Simulation summary

At the DFT-PBE level, SnSi$_2$CGe$_2$ [Imm2] (+1.2% biaxial strain in the (010) plane) shows a volume per atom of 20.0 Å^3/atom.